Simulation summary

ordered Cs0.75Rb0.25GaH (Pm) / PBEsol / D(E) averaged from about 0.4 eV below to about 0.4 eV above EF 0.246 states/eV per atom
Hf6Co4Cu5Au (Amm2), -0.8% uniaxial strain parallel to [001] / HSE06 / D(E) averaged from about 0.4 eV below to about 0.4 eV above EF 0.407 states/eV per atom / ΔE vs. the undeformed cell 0.586 meV per atom / σ_uniaxial (tensile > 0) -1.298 GPa
As8Te3 (R-3m), -4.5% (0001) biaxial strain / r2SCAN / D(E) averaged from about 0.4 eV below to about 0.4 eV above EF 0.264 states/eV per atom
PdGe2 (Cmce), +1.5% uniaxial strain parallel to [001] / r2SCAN / D(E) averaged from about 0.4 eV below to about 0.4 eV above EF 0.341 states/eV per atom / ΔE vs. the undeformed cell 1.601 meV per atom / σ_uniaxial (tensile > 0) 1.863 GPa
Fe12Co3Ni (Pm-3m) / revTPSS / D(E) averaged from about 0.4 eV below to about 0.4 eV above EF 0.646 states/eV per atom / spin polarisation of the electronic states near the Fermi level -18.74 % / max. atomic spin moment ms 2.662 μB
Ta2Mo9 (C2/m), +0.75% shear deformation between [001] and [010] / PBEsol / D(E) averaged from about 0.4 eV below to about 0.4 eV above EF 0.524 states/eV per atom / ΔE vs. the undeformed cell 0.302 meV per atom / τ_shear 0.801 GPa
RuInO4 (P21/c), +3% biaxial strain in the (001) plane, other dimensions held / r2SCAN (remark: doubtful: the average over energy may be far from the value at the Fermi level itself, and can even change the other way) / D(E) averaged from about 0.4 eV below to about 0.4 eV above EF 0.186 states/eV per atom
Ni3AuSn2 (P3m1) / HSE06 / D(E) averaged from about 0.4 eV below to about 0.4 eV above EF 0.347 states/eV per atom
Sc2Hf3Fe (P6_3/mmc) / r2SCAN / D(E) averaged from about 0.4 eV below to about 0.4 eV above EF 1.346 states/eV per atom / GH 14.69 GPa / Hill Young's modulus EH 41.82 GPa / elastic tensor component C11 158.3 GPa / elastic tensor component C12 62.54 GPa / elastic tensor component C13 59.93 GPa
CuMoSe4 (P-1), P-1 ordering, 0% unlike pairs / LDA / D(E) averaged from about 0.4 eV below to about 0.4 eV above EF 0.536 states/eV per atom
Pt2CoRu5Al8 (I4/mmm) / SCAN / D(E) averaged from about 0.4 eV below to about 0.4 eV above EF 0.440 states/eV per atom
Zr3S2Se2Te2 (P3m1), P3m1 order with 33% unlike pairs / LDA / D(E) averaged from about 0.4 eV below to about 0.4 eV above EF 0.297 states/eV per atom
TiAl2 (I41/amd), +2% biaxial strain in the (001) plane / PBEsol / D(E) averaged from about 0.4 eV below to about 0.4 eV above EF 0.468 states/eV per atom / ΔE vs. the undeformed cell 8.758 meV per atom / average in-plane normal stress (+ tensile, − compressive) 4.404 GPa
V6Cr2Mo3In (Immm), at 6 GPa / PBEsol / D(E) averaged from about 0.4 eV below to about 0.4 eV above EF 0.793 states/eV per atom
NbW3S5Te3 (P3m1), +3% (0001) biaxial strain / r2SCAN+D3(BJ) / D(E) averaged from about 0.4 eV below to about 0.4 eV above EF 0.242 states/eV per atom / ΔE vs. the undeformed cell 24.26 meV per atom / average in-plane normal stress (+ tensile, − compressive) 6.170 GPa
Sc2Cu9Ga (P4/mmm) / PBEsol / D(E) averaged from about 0.4 eV below to about 0.4 eV above EF 0.547 states/eV per atom / GH 43.91 GPa / Hill Young's modulus EH 118.2 GPa / elastic tensor component C11 185.5 GPa / elastic tensor component C12 77.75 GPa / elastic tensor component C13 119.3 GPa
RhSn2 (Cmce), +2% biaxial strain in the (010) plane / HSE06 / D(E) averaged from about 0.4 eV below to about 0.4 eV above EF 0.296 states/eV per atom / ΔE vs. the undeformed cell 10.19 meV per atom / average in-plane normal stress (+ tensile, − compressive) 3.851 GPa
MgCu7S5Se3 (P3m1), +1.5% (0001) biaxial strain / PBEsol / D(E) averaged from about 0.4 eV below to about 0.4 eV above EF 0.756 states/eV per atom / ΔE vs. the undeformed cell 2.269 meV per atom / average in-plane normal stress (+ tensile, − compressive) 1.429 GPa
C26H12Br4GaS14 (P21/m), -1.6% biaxial strain in the (001) plane / HSE06+D3(BJ) / D(E) averaged from about 0.4 eV below to about 0.4 eV above EF 0.042 states/eV per atom
Zr6AlGa2N3 (C2/m) / r2SCAN / D(E) averaged from about 0.4 eV below to about 0.4 eV above EF 0.360 states/eV per atom
La3Cu4Al4 (I-43m) / r2SCAN / D(E) averaged from about 0.4 eV below to about 0.4 eV above EF 0.418 states/eV per atom
Y4CoIrPd (P2/m) / HSEsol+SOC / D(E) averaged from about 0.4 eV below to about 0.4 eV above EF 0.418 states/eV per atom
CaIn5O8 (F-43m), P = 5 GPa / HSE06 / D(E) averaged from about 0.4 eV below to about 0.4 eV above EF 0.075 states/eV per atom
TiNb3S6Se2 (R-3m) / r2SCAN / D(E) averaged from about 0.4 eV below to about 0.4 eV above EF 0.488 states/eV per atom
WMoRuCo5 (C2) / r2SCAN / D(E) averaged from about 0.4 eV below to about 0.4 eV above EF 0.834 states/eV per atom / ΔE vs. Amm2 order -0.235 meV per atom
Y2Co6Al3B (P-6m2) / r2SCAN / D(E) averaged from about 0.4 eV below to about 0.4 eV above EF 0.678 states/eV per atom
Y2ScHf3Ir6 (Immm) / rVV10+SOC / D(E) averaged from about 0.4 eV below to about 0.4 eV above EF 0.673 states/eV per atom
MnB2 (P6/mmm) / LDA / D(E) averaged from about 0.4 eV below to about 0.4 eV above EF 0.336 states/eV per atom / max. atomic spin moment ms 1.990 μB [observed: ordered moment = 2.6 μB (for Mn, 77 K)]
Hf3Ir5 (Pbam) / r2SCAN+rVV10 (remark: doubtful: the average over energy may be far from the value at the Fermi level itself, and can even change the other way) / D(E) averaged from about 0.4 eV below to about 0.4 eV above EF 0.383 states/eV per atom
SrCuO6I (P-31c), -3% (0001) biaxial strain / MN12-L (remark: doubtful: the average over energy may be far from the value at the Fermi level itself, and can even change the other way) / D(E) averaged from about 0.4 eV below to about 0.4 eV above EF 0.541 states/eV per atom
ZrTi2SnS8 (C2/m), +3% shear deformation between [010] and [001] / PBEsol / D(E) averaged from about 0.4 eV below to about 0.4 eV above EF 0.215 states/eV per atom / ΔE vs. the undeformed cell 1.061 meV per atom / τ_shear 0.535 GPa
RhIn2 (Fm-3m) / HSE06 / D(E) averaged from about 0.4 eV below to about 0.4 eV above EF 0.418 states/eV per atom